{"compound": "Zn3Ga2Te4", "space_group": "Pmm2", "system": "(136) surface", "method": "r2SCAN+rVV10", "surface energy [J/m2]": 0.51}
{"compound": "(0001)-oriented W15O42(PO4)2 surface", "space_group": "R-3, #148", "method": "r²SCAN", "surface energy [J/m2]": 0.12}
{"compound": "(01-18)-oriented IrGaSi6 surface", "space_group": "R-3m, #166", "method": "r²SCAN", "surface energy [J/m2]": 1.36}
{"compound": "(001)-oriented Ra2Pb surface", "space_group": "Pnma, #62", "method": "r²SCAN", "surface energy [J/m2]": 0.39}
{"compound": "(0001)-oriented La14Ti12O45 surface", "space_group": "P-3, #147", "method": "r²SCAN", "surface energy [J/m2]": 0.95}
{"compound": "Cu4WO5", "space_group": "I-4", "system": "(301) surface", "method": "r2SCAN+U", "remark": "may be polar", "surface energy [J/m2]": 0.62}
{"compound": "(110)-oriented NiAlSi surface", "space_group": "Ima2, #46", "system": "nonmagnetic calculation", "method": "r²SCAN", "surface energy [J/m2]": 1.37}
{"compound": "La5AuTe4", "space_group": "I4/m", "system": "(310) surface", "method": "r²SCAN", "surface energy [J/m2]": 0.52}
{"compound": "(100)-oriented Rb2SnTe4 surface", "space_group": "Pnma, #62", "method": "r²SCAN", "surface energy [J/m2]": 0.18}
{"compound": "(01-18)-oriented MgTe surface", "space_group": "R-3m, #166", "method": "r2SCAN+rVV10", "surface energy [J/m2]": 0.55}
{"compound": "(ClF2)(PF6)", "space_group": "Pcca, #54", "system": "(001) surface", "method": "r2SCAN+rVV10", "surface energy [J/m2]": 0.21}
{"compound": "GeSi4C5", "space_group": "I-4m2", "system": "(001) surface", "method": "r²SCAN", "surface energy [J/m2]": 3.19}